Simulation summary

baddeleyite-type hafnium oxide, calcium atom occupying a hafnium lattice site next to a tantalum atom occupying a hafnium lattice site, charge 0, spin 1/2, about C1 symmetry, nucleus: Hf with 7 O at 2.02 to 2.36 Å, 2.04 Å from the atom with the most spin | HSE06 (remark: this charge is never the stable one; the isotropic part lacks core polarization) | A_iso(¹⁷⁷Hf) -26.5 MHz | axial part (A∥ − A_iso)/2 of the ¹⁷⁷Hf hyperfine tensor -1.07 MHz